Calculated properties

## aqueous cleavage of the Si-O bond of SiH-O at a corner of the cage Si4O6, whose other corners bear H (a cluster model of hydrogen silsesquioxane) by OH⁻, 3 additional explicit water molecules, 1 M etchant, associative mechanism
LC-ωPBE-D3(BJ)/SMD//B3LYP-D4 results
remark: this method missed its lab check; in ωB97M-V/SMD it lies below a neighboring minimum, so is no barrier from that side
ΔG(separated reactants → TS2) at 25 °C with 2 H transfers in TS2: 25.4 kJ/mol

## aqueous silicon–hydrogen bond oxidation in the Si(SiH₃)₃–H cluster model of Si with HO₂⁻ as the oxidant, with 3 extra water molecules treated explicitly, 1 mol L⁻¹ etchant, oxidation via a multistep mechanism
ωB97M-V/C-PCM//B3LYP-D4 results
remark: this method missed its lab check; probably too high, as this functional overestimates saddles with a long O-O bond
Gibbs energy at 25 °C of the second activated complex (formation of H–O, scission of Si–H and O–O, transfer of hydrogen) taking the separated reactants as zero: 84.9 kJ/mol

## HF-induced splitting of the Si–N bond in a water-solvated silicon nitride cluster (Si(NH₂)₃-NHSiF₃), 3 additional explicit water molecules, 1 M etchant, associative mechanism
PBE0-D3(BJ)/SMD//B3LYP-D4 results
remark: this method missed its lab check; in ωB97M-V/SMD it lies below a neighboring minimum, so is no barrier from that side
ΔG(separated reactants → TS2) at 25 °C with 2 H transfers in TS2: -22.4 kJ/mol

## the aqueous cleavage of the Si-N bond of Si(NH2)2-NH in the ring Si(NH2)2NH(SiH2NH) (a cluster model of silicon nitride) by acid hydrolysis with H3O⁺, 3 further explicit waters, etchant at 1 mol/L, associative path
DLPNO-CCSD(T)/CBS//B3LYP-D4 plus ωB97M-V/SMD solvation results
remark: this method missed its lab check; in ωB97M-V/SMD it lies below a neighboring minimum, so is no barrier from that side
ΔG of TS2 vs. separated reactants (H transfer, 25 °C): -3.8 kJ/mol
Gibbs energy ΔG of transition state 3 (involving 2 hydrogen transfers) at 25 °C referenced to the reactants at infinite separation: -7.0 kJ/mol

## splitting of the silicon model compound SiH₂(SiH₃)-SiH₃ at the Si-Si bond by the HF₂⁻ anion in water, 3 additional explicit water molecules, 1 M etchant, associative mechanism
PBE0-D3(BJ)/SMD//B3LYP-D4 results
remark: this method missed its lab check; no saddle was found, so a constrained structure stands in for it
G_rel of the second TS (Si–Si bond rupture, 25 °C, zero at the isolated reactants): 116.9 kJ/mol

## Si–N scission reaction between F⁻ and a water-solvated silicon nitride cluster (Si(NHSiH₃)(NH₂)₂-NHSiH₃), 3 additional explicit water molecules, 1 M etchant, associative mechanism
ωB97M-V/SMD//B3LYP-D4 results
remark: this method missed its lab check; in ωB97M-V/SMD it lies below a neighboring minimum, so is no barrier from that side
ΔG of TS2 vs. separated reactants (H transfer, 25 °C): 70.4 kJ/mol

## aqueous cleavage of the Si-O bond of SiF2-O in the ring SiF2O(SiH2O) (a cluster model of strained SiO2) by water, in neat water with 3 additional explicit waters, associative route
r2SCAN-D4/SMD//B3LYP-D4 results
remark: this method missed its lab check; in ωB97M-V/SMD it lies below a neighboring minimum, so is no barrier from that side
ΔG of TS2 vs. separated reactants (H transfer, 25 °C): -49.2 kJ/mol
G(TS3, Si-O breaking + H transfer) − G(separated reactants) at 25 °C: -55.2 kJ/mol

## aqueous-phase Si–O bond scission in the SiO₂ cluster model Si(OH)₃-OSiH₃ by HF in the presence of acetic acid, 3 more waters included explicitly, 1 mol dm⁻³ etchant with its components already associated, proceeds associatively
LC-ωPBE-D3(BJ)/SMD//B3LYP-D4 results
remark: this method missed its lab check; in ωB97M-V/SMD it lies below a neighboring minimum, so is no barrier from that side
ΔG of TS2 vs. separated reactants (H transfer, 25 °C): 31.0 kJ/mol
free energy of the Si–O bond-breaking transition state TS4 relative to the isolated reactants at 25 °C: 46.1 kJ/mol

## the aqueous cleavage of the Si-Cl bond of SiCl2(OH)-Cl by acid hydrolysis with H3O⁺, 3 further explicit waters, etchant at 1 mol/L, associative path
ωB97M-V/C-PCM//B3LYP-D4 results
remark: this method missed its lab check; in ωB97M-V/SMD it lies below a neighboring minimum, so is no barrier from that side; probably too high, as the hydronium must stay beside the bond
ΔG of TS2 vs. separated reactants (H transfer, 25 °C): 79.2 kJ/mol

## the aqueous cleavage of the Si-N bond of SiF3-NH2 (a cluster model of silicon nitride) by OH⁻, 3 further explicit waters, etchant at 1 mol/L, associative path
ωB97M-V/SMD//B3LYP-D4 results
remark: this method missed its lab check; in ωB97M-V/SMD it lies below a neighboring minimum, so is no barrier from that side
ΔG(separated reactants → TS2) at 25 °C with 2 H transfers in TS2: 11.9 kJ/mol
free energy of the H-transfer transition state TS4 relative to the isolated reactants at 25 °C: -46.9 kJ/mol

## the aqueous cleavage of the Ga-As bond of GaCl2(H2O)-AsH2 (a cluster model of GaAs) by OH⁻, 3 further explicit waters, etchant at 1 mol/L, hydrolysis
LC-ωPBE-D3(BJ)/SMD//B3LYP-D4 results
remark: this method missed its lab check; in ωB97M-V/SMD it lies below a neighboring minimum, so is no barrier from that side; includes the metal's uptake of water; the metal may hold too few waters
ΔG of TS2 vs. separated reactants (H transfer, 25 °C): 19.0 kJ/mol

## cleavage of the Si-N bond in Si(NH₂)₂(OH)-NHSiH₃ (Si3N4 cluster model) by aqueous HF in the presence of acetic acid, 3 more waters included explicitly, 1 mol dm⁻³ etchant with its components already associated, proceeds associatively
ωB97M-V/SMD//B3LYP-D4 results
remark: this method missed its lab check; in ωB97M-V/SMD it lies below a neighboring minimum, so is no barrier from that side
ΔG of TS2 vs. separated reactants (H transfer, 25 °C): -48.6 kJ/mol

## Ge-Si bond oxidation in an aqueous medium with HO₂⁻ as the oxidant (SiGe represented by a Ge(SiH₃)(OH)₂-SiH₃ cluster), oxidation via a stepwise pathway, no additional explicit solvent water, etchant at 1 M
PBE0-D3(BJ)/SMD//B3LYP-D4 results
remark: this method missed its lab check; no saddle was found, so a constrained structure stands in for it; with so few waters the separated reactants lie too high, so the etchant seems too reactive
Gibbs free energy change ΔG on going from the separated reactants to the second TS (Ge–Si scission) at 25 °C: -17.1 kJ/mol

## wet-etch step in which aqueous OH⁻ breaks the Si-Ge bond of the SiGe cluster model SiF₃-GeH₃, 3 additional explicit water molecules, 1 M etchant, associative mechanism
r2SCAN-D4/SMD//B3LYP-D4 results
remark: this method missed its lab check; in ωB97M-V/SMD it lies below a neighboring minimum, so is no barrier from that side
ΔG(separated reactants → TS2) at 25 °C with 2 H transfers in TS2: 1.6 kJ/mol
ΔG (separated reactants → TS5, H transfer, T = 25 °C): -55.3 kJ/mol

## the aqueous cleavage of the Si-O bond of Si(OH)2-O in the ring Si(OH)2O(Si(OH)2O)3 (a cluster model of SiO2) by HF, 3 further explicit waters, etchant at 1 mol/L, associative path
PBE0-D3(BJ)/SMD//B3LYP-D4 results
remark: this method missed its lab check; in ωB97M-V/SMD it lies below a neighboring minimum, so is no barrier from that side
ΔG of TS2 vs. separated reactants (H transfer, 25 °C): 28.4 kJ/mol
TS3 free energy referenced to the free reactants (H transfer, 25 °C): 32.5 kJ/mol

## aqueous cleavage of the Si-Si bond of SiF-Si at a corner of a ten-atom cage cut from silicon and capped with H, as on a (111) face (a cluster model of silicon) by F⁻, 3 additional explicit water molecules, 1 M etchant, associative mechanism
r2SCAN-D4/SMD//B3LYP-D4 results
remark: this method missed its lab check; no saddle was found, so a constrained structure stands in for it
G_rel of the second TS (Si–Si bond rupture, 25 °C, zero at the isolated reactants): 72.7 kJ/mol
Gibbs energy ΔG of transition state 3 (silicon–oxygen bond formation) at 25 °C with respect to the reactants at infinite separation: 78.5 kJ/mol